Calculated properties

ordered BaZr0.5Ti0.5O3 in Fm-3m by DFT-PBEsol -> lowest q = 0 optical phonon frequency ν_opt (minus sign if imaginary) 119.2 cm-1, direction-averaged optical dielectric constant 5.700, orientationally averaged refractive index in the long-wavelength limit 2.388, optical birefringence (extraordinary minus ordinary) 0.000
Al5NP4 in Imm2 by DFT-PBE -> lowest q = 0 optical phonon frequency ν_opt (minus sign if imaginary) 109.5 cm-1